{"compound": "Al at N's lattice site in an m-HfO2(010) stack between TiN(001) electrodes, excess O 3.7 nm⁻²", "system": "2.4 Å from the electrode's outer plane at interface 1, at a site bonded to 5 Ti, 9.4×10¹³ per cm²", "method": "HSE06", "remark": "one site in one model; the defect moves or rebonds away from this site", "Bader charge of the Al atom [e]": 2.54}
{"compound": "reduced-density amorphous InGaZnO4 (ρ = 4.75 g cm⁻³)", "system": "In atom (with a share of the trapped electrons; neighbours O at 2.11, 2.16, 2.37 and 2.44 Å; nearest metal Zn at 2.63 Å; 4.04 Å from the defect) at an O vacancy holding one H (charge -1; as H on metal; the missing O was bonded to 1 In and 3 Zn; nearest metals Zn at 1.7 Å, In at 2.0 Å, Zn at 2.3 Å, Zn at 3.1 Å and Zn at 3.2 Å)", "method": "LAK on r2SCAN geometries", "remark": "such values missed their lab check, which had only other elements; a learned potential made the glass; it may ionize in a larger cell; metals trap two of the electrons, and in HSE06 such forms are almost never as stable as charge +1", "¹¹⁵In NQCC (C_Q) [MHz]": -350, "quadrupole asymmetry parameter η": 0.49}